DFT results

## gas-phase dissociative ionization e⁻ + Si(NMe2)3(NEtMe) → Si(NMe2)3 + NEtMe⁺ (rearranged) + 2 e⁻
B2GP-PLYP-D3(BJ)//ωB97X-D3(BJ) results
remark: not checked against measurements
thermochemical threshold energy at 0 K: 9.37 eV

## Mo-terminated A15 Mo3Si(111) with a flat, clean surface, primitive surface cell
PBEsol + Boltzmann transport results
remark: the same calculation in r2SCAN missed its lab check on pure metals
diffuseness 1 - p of electron scattering (share of drift momentum lost, 0 if specular): 1.119
added resistivity times thickness per surface of a thick film: 19.05 μΩ cm nm
diffuseness 1 - p of electron scattering (share of drift momentum lost, 0 if specular) (before relaxation): 1.142
added resistivity times thickness per surface of a thick film (if it were fully diffuse): 17.03 μΩ cm nm